Formula & Space group & Functional & Remark & Mixing enthalpy with respect to R3 RaIn$_2$Br$_6$ and R3 RaAl$_2$Br$_6$ [meV per atom] \\
\hline
InAlRaBr$_6$ & R3, No. 146 & B1WC & doubtful: it includes the strain energy of another functional's geometry & -11.31 \\